When AlGa2PAs2 (I-4m2) is calculated with PBEsol on HSE06 bands+SOC, the orientation-averaged electron mobility at room temperature is 241.7 cm²/(V s), the basal-plane electron mobility at room temperature is 253.0 cm²/(V s), the electron mobility along the c axis at room temperature is 219.1 cm²/(V s), the hole mobility μ_h at room temperature (averaged over directions) is 279.9 cm²/(V s), the μ_h (⊥ c, 300 K) is 286.9 cm²/(V s) and the hole drift mobility μ_p (∥ c, T = 300 K) is 265.8 cm²/(V s).
When AlInAg2Cu2Zr2 (P-4m2) (on the lattice of Zr2Pd2Ag2InAl) is calculated with r²SCAN, the DOS within ~0.2 eV of E_F is 0.346 states/eV per atom.
We ran HSE on Y4Se3S3 (Pmc21) and found that its computed smallest valence-to-conduction band gap at the same k-point is 1.503 eV.
When W2Si3C5 (P3m1) is calculated with GGA-PBEsol, the compression modulus is 233 GPa.
When AlAuMoTi (Pmmm) is calculated with r²SCAN, the DOS within ~0.2 eV of E_F is 0.613 states/eV per atom, the mean magnitude of the group velocity on the Fermi surface is 3.324 10⁵ m/s, the isotropically averaged Drude plasma energy is 3.877 eV and the ρ_0λ averaged over transport directions is 14.68 10⁻¹⁶ Ω m².
When Zn2CdSe3 (P3m1) is calculated with PET-OMAD-S (machine-learned potential), the mean atomic volume is 24 Å^3/atom.
We ran GGA-PBEsol on Cu2SrBaS2F2 (P4mm) (+3.6% shear strain between [110] and [001]) and found that its computed band gap is 1.6 eV.
When Pb2SeTe (P4/nmm) (+1.6% biaxial strain in the (001) plane) is calculated with SOGGA (remark: without LO-TO splitting), the highest phonon wavenumber at q = 0 (without LO–TO splitting) is 125 cm⁻¹.
When AlGaScN3 (I4mm) is calculated with PET-MAD-S 1.6+D3(BJ) (machine-learned potential), the mean atomic volume is 10 Å^3/atom.
When PtTe (R-3m) is calculated with HISS, the DOS within ~0.2 eV of E_F is 0.371 states/eV per atom and the mean magnitude of the group velocity on the Fermi surface is 9.716 10⁵ m/s.
We ran PET-OMat-S (machine-learned potential) on MoCdN2 (P63mc) and found that its elastic stiffness c44 is 44.82 GPa, its Poisson's ratio (Voigt–Reuss–Hill average) is 0.308, its polycrystalline P-wave velocity is 5.776 km s⁻¹, its v_t (polycrystal) is 3.040 km s⁻¹ and its Debye temperature from elastic constants is 440.0 K.
When Ba2Ag2SeTeH2 (P4mm) is calculated with r²SCAN, the mean atomic volume is 24 Å^3/atom.
We ran MS0 on AlGaY3Sb5 (R3m) and found that its average electron effective mass is 0.05 mₑ.
When GaCu2Mg (P4/mmm) is calculated with r²SCAN (remark: without LO-TO splitting), the highest phonon wavenumber at q = 0 (without LO–TO splitting) is 303 cm⁻¹.
We ran GGA-PBEsol on IrNaS2 (P-3m1) and found that its Debye temperature from elastic constants is 315.8 K.
When rhombohedral V2O3 (+2% biaxial strain in the (11-20) plane) is calculated with PBEsol+SOC, the magnetic moment is 0.4 μ_B/atom.
When GaInBa6O10 (I-42m) is calculated with r²SCAN, the length of lattice vector a is 7.243 Å, the c-axis lattice parameter is 12.18 Å, the density ρ is 6.075 g/cm³, the avg. NN distance r_NN is 2.272 Å, the shortest In–neighbor distance in the first coordination shell is 2.028 Å and the longest In bond length in the first coordination shell is 2.028 Å.
When antifluorite Li2S (Fm-3m) is calculated with PBEsol on HSE06 bands+SOC, the orientation-averaged electron mobility at room temperature is 126.7 cm²/(V s).
When NbAlBa2O6 (Fm-3m) is calculated with DFT-LDA, the average electronic part of the relative permittivity is 4.980, the mean long-wavelength refractive index is 2.232 and the optical anisotropy Δn (n_e − n_o) is 0.000.
When Ruddlesden-Popper ZrBa2O4 (I4/mmm) (-3% biaxial strain in the (001) plane) is calculated with GW (G0W0@r²SCAN), the computed band gap is 4.8 eV.
When AgGaSeTe (I212121) is calculated with r²SCAN+SOC, the computed band gap is 0.7 eV.
We ran r²SCAN on In4NP2As (P3m1) (remark: without LO-TO splitting) and found that its highest phonon wavenumber at q = 0 (without LO–TO splitting) is 512 cm⁻¹.
When MoWTaP3 (R3) is calculated with r²SCAN+D3(BJ)-ATM, the mean atomic volume is 15 Å^3/atom.
We ran SevenNet-l3i5 (machine-learned potential) on Al3PBi2 (P3m1) and found that its compression modulus is 47 GPa.
We ran HSE06+BSE on AlInMgO4 (R3m) (+1% uniaxial strain along [0001]) and found that its refractive index at 589 nm including excitonic effects is 1.899.
We ran GGA-PBEsol on Ni2TaTiSi2 (Amm2) and found that its Debye temperature from elastic constants is 363.7 K.
We ran PET-MAD-S 1.6 (machine-learned potential) on ZnHg2Mg3Se6 (P3m1) and found that its Hill shear modulus is 17.20 GPa, its Hill Young's modulus E_H is 46.14 GPa, its elastic stiffness c11 is 74.53 GPa, its elastic stiffness c12 is 36.00 GPa, its elastic stiffness c13 is 32.26 GPa and its elastic stiffness c33 is 85.61 GPa.
When InSc2N3 (I4/mmm) (at 5 GPa) is calculated with HSE, the computed smallest valence-to-conduction band gap at the same k-point is 1.624 eV.
When Co2NiAl3 (P4/mmm) is calculated with r²SCAN, the lowest Γ-point phonon frequency excluding acoustic modes (imaginary reported as negative) is 167.6 cm⁻¹.
When CuRhMoW (Pmmm) (on the lattice of WMoRhPt) is calculated with MS2, the computed band gap is 0.0 eV.
When Ba2SrV2O8 (R-3m) is calculated with HSE, the computed band gap is 5.5 eV.
We ran GGA-PBEsol on CuAgAu2 (Immm) and found that its enthalpy of formation is 0.0 eV per atom.